Simulation summary

pyrite-type GeN2 (Pa-3) by TM → calculated maximum gap around the Fermi energy 2.830 eV, calculated E_LUMO − E_HOMO 2.830 eV